## (2×1) Si(100) with one chlorine atom chemisorbed on each atom of the surface dimers, etch step (*Si)2(*SiCl)SiCl + ClF(g) → (*Si)2SiClF + *SiCl2 (ClF breaking the Si-Si dimer bond), 1.18 nm² slab model
r2SCAN+rVV10 results
remark: not checked against measurements
adsorption energy of the pre-reaction complex (negative if exothermic): -0.21 eV
ΔEr for the best of the sites examined (separated reactants to product): -3.99 eV

## Ge(110), with one H on each top Ge atom, etch step (*Ge)(*GeH)2Ge(OCH3) + H2O(g) → (*Ge)(*GeH)Ge(OCH3)(OH) + *GeH2 (H2O breaking the Ge-Ge chain bond), 1.36 nm² cell
HSE06-D3(BJ)//r2SCAN+rVV10 with a ωB97M-V cluster correction results
remark: not checked against measurements
adsorption energy of the pre-reaction complex (negative if exothermic): -0.25 eV
ΔE (separated reactants → product): 0.89 eV

## amorphous SiO2 with 1.4 free OH per nm², etch step (*O)2SiF2 + HF(g) → (*O)SiF3 + *OH (HF breaking the Si-O back bond, with a neighbouring group of the surface as the proton's relay; once the site has reacted with 1 HF), at the Si that starts bonded to F at 1.58, F at 1.58, O at 1.59 and O at 1.60 Å, whose 1.60 Å bond breaks, 1.45 nm² cell
r2SCAN+rVV10 results
remark: not checked against measurements; one patch of a glass that a learned potential made; one site of one small amorphous model; the surface is metastable, as it has a lower form
adsorption energy of the pre-reaction complex (negative if exothermic): -0.53 eV
ΔEr for the best of the sites examined (separated reactants to product): -0.57 eV

## β-Si₃N₄(0001) substrate with reactive-site densities of 6.0 NH₂/nm² and 6.0 NH/nm², reaction Co(CO)3(NO) → Co(CO)2(NO)* + CO (neutral ligand's displacement), lateral cell area of 1.50 nm²
HSE06-D3(BJ)//r2SCAN+rVV10 results
remark: not checked against measurements; its electronic state is in doubt
precursor-state adsorption energy before reaction (negative = bound): -0.44 eV
energy of the separated products relative to the separated reactants: 0.07 eV
pre-desorption reaction energy, from separated reactants to adsorbed products: -0.17 eV
energy cost of desorbing the gaseous product from the surface: 0.25 eV

## hydroxylated m-HfO₂(1̄11), OH_t = 2.3 nm⁻² and OH_br = 2.3 nm⁻² (t = terminal, br = bridging), reaction Ru(dmbd)(CO)3 → Ru(dmbd)(CO)2* + CO (neutral ligand's displacement; dmbd = 2,3-dimethylbutadiene), lateral cell area of 1.31 nm²
r2SCAN+rVV10 results
remark: not checked against measurements
precursor-state adsorption energy before reaction (negative = bound): -1.12 eV
energy of the separated products relative to the separated reactants: 0.22 eV
energy of the separated products relative to the separated reactants, at the best site found: 0.14 eV
pre-desorption reaction energy, from separated reactants to adsorbed products: -0.05 eV
energy cost of desorbing the gaseous product from the surface: 0.26 eV

## bare α-Al2O3(0001), reaction SiH2(NHtBu)2 → SiH2(NHtBu)* + NHtBu* (dissociative adsorption), lateral cell size 1.37 nm²
RPBE//r2SCAN+rVV10 results
remark: not checked against measurements; includes a rearrangement of the surface; that state lies past the path's highest saddle
energy of adsorption of the unreacted species (exothermic taken as negative): -1.27 eV

## TiN(111), with a full layer of NH in the places of the next N, reaction N-H* + Zr(NMe2)4 → N-Zr(NMe2)3* + HNMe2 (first ligand exchange), 0.93 nm² cell
r2SCAN+rVV10 results
remark: not checked against measurements
precursor-state adsorption energy before reaction (negative = bound): -0.98 eV
energy of the separated products relative to the separated reactants: -1.12 eV
energy of the separated products relative to the separated reactants, at the best site found: -1.51 eV
pre-desorption reaction energy, from separated reactants to adsorbed products: -1.24 eV
energy cost of desorbing the gaseous product from the surface: 0.12 eV

## fluorinated wurtzite ZnO(10-10), with 11.9 F per nm², ligand transfer F* + MoO2Cl2 → Cl* + MoO2FCl, which hands Cl to a top Zn atom (originally bonded to 4 F and 1 O), 1.34 nm² cell
r2SCAN+rVV10 results
remark: not checked against measurements; other bonds change too; the surface is metastable, as it has a lower form
adsorption energy of the unreacted molecule (negative = exothermic): -0.96 eV
ΔE (separated reactants → separated products): -0.49 eV
energy of the adsorbed product state with respect to the separated reactants: -0.56 eV